With DFT (LDA), we obtain for In2AlGaSe4 (I-42m) a volume of 23.8 Å³/atom.

With PET-MAD-S 1.6 (machine-learned potential), we obtain for ordered Ge2.5Sn0.5N4 (R-3m) an elastic constant C44 of 140.3 GPa, a Poisson's ratio (Hill average) of 0.214, a Vickers hardness (empirical estimate) of 23.34 GPa, a longitudinal speed of sound in a polycrystal of 7.939 km/s, a transverse speed of sound in a polycrystal of 4.791 km/s and an elastic Debye temperature of 721.0 K.

With DFT-PBEsol, we obtain for K2HgGeSe4 (I-42m) an electron effective mass of 0.41 m_e.

With DFT-HSE06, we obtain for Sc3As2S (P-3m1) a lowest optical phonon at the zone centre (negative if imaginary) of 119.7 cm⁻¹.

With DFT-r2SCAN, we obtain for InGa2P2As (I-4m2) (at 2 GPa) a lattice constant a of 3.968 Å, a lattice constant c of 16.96 Å, a density of 4.863 g/cm³, a mean distance to the nearest neighbour of 2.403 Å, a shortest distance from In to its first shell of neighbours of 2.513 Å and a longest distance from In to its first shell of neighbours of 2.513 Å.

With DFT-PBEsol, we obtain for ordered Cd0.75Hg0.25S0.5Te0.5 (R3m) a lowest optical phonon at the zone centre (negative if imaginary) of 19.34 cm⁻¹ and a lattice thermal conductivity across the c axis at 300 K of 1.547 W/(m K).

Calculations on CaCd2As2 (P-3m1) with DFT-r2SCAN yield a formation energy of -0.74 eV/atom.

With DFT-r2SCAN, we obtain for GaAl2As3 (Pmn21) (remark: without LO-TO splitting) a highest zone-center phonon of 383 cm-1.

With DFT-HSE06, we obtain for Ir4Cd4AlB (C2/m) (lattice fixed to that of Ir4In4AlB) a theoretical band gap of 0.00 eV.

With DFT-HSE06, we obtain for beta-PtAl a volume of 14.4 Å³/atom.

Calculations on NbIO4F2 (P1) with DFT (LDA) yield a theoretical band gap of 2.93 eV.

With DFT-HSE06, we obtain for Ca6SnPbNF (F-43m) a density of 4.180 g/cm³, a mean distance to the nearest neighbour of 2.606 Å, a lattice constant a of 9.839 Å, a mean distance from Pb to its 12 nearest neighbours of 3.480 Å and a mean distance from Sn to its 12 nearest neighbours of 3.480 Å.